The (001) surface of Sr2LaF8 in Immm (6.1 Å film) was studied in PBEsol, where its surface formation energy equals 0.6 J/m^2.
Within PET-OMat-S (machine-learned potential), InAl4AsSb3P in #8 is found to have an incompressibility of 53 GPa.
Within r2SCAN, MgZnIn in #187 is found to have a cell length a of 4.606 Å, a c of 3.340 Å, a density ρ of 5.534 g/cc, a ⟨d_NN⟩ of 2.820 Å and a minimum nearest-neighbour distance of 2.659 Å.
The (10-10) facet of TiIrP in #189 (16.1 Å film) was studied in vdW-DF2, where its work function Φ equals 4.4 eV.
Within MACE-MPA-0 (machine-learned potential), a neutral Sc-on-In antisite (ScIn) in ScPd5In2 in #139 (32-atom cell, from the pure elements) is found to have an E_form of -1.2 eV.
Within PBEsol, YHf4Ru5 in #123 is found to have a mean density of states in a window of roughly ±0.2 eV centred on E_F of 0.238 states/eV per atom, a modulus of rigidity (Hill average) of 92.85 GPa, an E_Hill of 239.3 GPa, an elastic stiffness c11 of 362.9 GPa, an elastic stiffness c12 of 108.1 GPa and an elastic stiffness c13 of 101.5 GPa.
Within r2SCAN+rVV10, a neutral Ag-on-Sc antisite (AgSc) in Sc2FeAg in #123 (32-atom cell, from the pure elements) is found to have an E_form of 1.4 eV.
Within r2SCAN, a neutral Si-on-Ge antisite in Sn2GeSi in Ama2 (32-atom cell) is found to have an avg. 1NN radial relaxation around the defect (+ outward, − inward) of -0.036 Å and a largest host-atom relaxation distance of 0.039 Å.
The (010) facet of BaRh2Si2 in #14 (6.6 Å film) was studied in PBEsol, where its mean density of states in a window of roughly ±0.2 eV centred on E_F equals 0.550 states/eV per atom.
Within N12-SX, Cd3Hg2SeTe4 in #160 is found to have a calculated minimum direct band gap of 0.543 eV.
Within HSE06, ZrTiAs2Te2 in #44 (remark: doubtful: it includes the strain energy of another functional's geometry) is found to have a ΔE_f of -0.9 eV/atom.
Within DD-RSH-CAM, a Ta-for-Hf substitution (TaHf) in HfGaF5 in #15 (1 in 4) is found to have a calculated E_gap (HOMO-LUMO) of 5.994 eV and a M_tot per cell of 1 μ_B.
The (110) facet of V3Au2 in #139 (8.6 Å film) was studied in TM, where its calculated energy gap equals 0.0 eV.
Within HSE06, LaMgPd2Hg in #22 is found to have a mean density of states in a window of roughly ±0.4 eV centred on E_F of 0.454 states/eV per atom.
A Mg-for-Cu substitution (MgCu) in Sr2CuO3 in #71 (1 in 5) was studied in r2SCAN, where its cell length a equals 3.498 Å, its cell parameter along the b axis equals 3.934 Å, its c equals 12.70 Å, its average distance from the dopant site to its 4 nearest neighbors equals 1.995 Å and its change in cell volume per atom equals 0.678 %.
The (0001) facet of Sc4Ir3 in #166 (21.9 Å film) was studied in HSE06, where its mean density of states in a window of roughly ±0.2 eV centred on E_F equals 0.532 states/eV per atom.
A Mo-for-Nb substitution (MoNb) in Ba2AlNbO6 in #225 (1 in 4) was studied in optB88-vdW, where its M_tot per cell equals 1 μ_B and its largest single-site spin moment (m_max) equals 0.686 μ_B.
The (110) facet of Pd2AuBi in #225 (7.0 Å film) was studied in HISS, where its work function Φ equals 4.7 eV.
Within HSE06, the (010) facet of Sc2Te3 in #11 (8.1 Å film) is found to have a calculated energy gap of 1.8 eV.
Within LDA, an ultrathin sheet of MgMoO4 in #15 (2 layers) is found to have an electron affinity χ of 5.0 eV.
The (100) surface of YNi2Al2 in I4/mmm (6.0 Å film) was studied in HSE06, where its calculated energy gap equals 0.0 eV.
MnSO4 in #63 was studied in mBJ, where its harmonic average of the effective mass of holes over crystal directions equals 1.721 m_e and its largest single-site spin moment (m_max) equals 4.628 μ_B. Experimentally, it has an ordered moment of 4.8 μB (orthorhombic, for Mn, 4.2 K).
Within HSE06, the (110) facet of CoNi2Sn4 in #12 (3.8 Å film) (remark: doubtful) is found to have a net magnetization of 0.3 μB/atom.
Within PBEsol, Cr12Sn3Si in #202 is found to have a cell volume per atom of 13 Å³/atom.
An ultrathin sheet of LaAt3 in #63 (1 layer) was studied in r2SCAN+D3(BJ), where its cleaving energy equals 0.2 J/m^2.
The (10-10) surface of SrPt2CuSi2 in P-3m1 (7.2 Å film) was studied in HSEsol, where its work function Φ equals 4.3 eV.
Within LDA, the (100) facet of ScHf2Si2 in #127 (14.0 Å film) is found to have a calculated energy gap of 0.0 eV.
Within r2SCAN, a Ga-for-Pb substitution (GaPb) in PbB4O7 in #31 (1 in 4) is found to have a calculated E_gap (HOMO-LUMO) of 1.350 eV.
Within HSE06, YGaO3 in R-3c is found to have a calculated energy gap of 5.9 eV.
Within r2SCAN, a Se-for-O substitution (SeO) in tetragonal spinel GeCu2O4 (1 in 16) is found to have a cell length a of 5.603 Å, a c of 10.62 Å, an average distance from the dopant site to its 3 nearest neighbors of 2.295 Å and a change in cell volume per atom of 9.758 %.
Within LDA, ScGaAl in #62 (remark: doubtful: it includes the strain energy of another functional's geometry) is found to have a ΔE_f of -0.6 eV/atom.
Within PBEsol, a Nb-for-Zr substitution (NbZr) in YZr2Pt9 in #123 (1 in 4) is found to have a mean density of states in a window of roughly ±0.4 eV centred on E_F of 0.263 states/eV per atom.